Computed values

DFT (r2SCAN) predicts that He at a vacancy trap on the Al sublattice of Al₃Sc (Pm3̄m) (He with 8 Al and 4 Sc neighbors) has a shortest He-Al distance of 2.89 Å, a shortest He-Sc distance of 2.92 Å and a distance of He from the nearest ideal Al site (a vacated one) of 0.00 Å.
DFT (r2SCAN) predicts that He at a vacancy trap on the Ru sublattice of AlRu (Pm3̄m) (He with 8 Al and 6 Ru neighbors) has a shortest He-Al distance of 2.64 Å, a shortest He-Ru distance of 3.00 Å and a distance of He from the nearest ideal Ru site (a vacated one) of 0.00 Å.